Computed values

Task: estimate the HSE06 result for orthorhombic MnP₃O₉ (space group Pccn).
Answer: theoretical min. direct gap 3.14 eV